{"compound": "clean (001)-oriented monoclinic HfO2 surface", "system": "surface Hf atom (bonded to 6 O, and to C of the adsorbate; 0.8 Å below the adsorbate-free surface's top heavy atom) beside reacted AlEt3 (split into C4H10Al (on Hf and O) and C2H5 (on Hf)), θ = 0.95 nm⁻²", "method": "PBEsol ΔSCF on r2SCAN+rVV10 geometries", "remark": "its lab check passed, but had no case like this; the surface is metastable, as it has a lower form; other products may be lower; less sure for a transition metal in a compound", "EB(Hf 4f7/2) − EB(substrate Hf 4f7/2) [eV]": 0.02}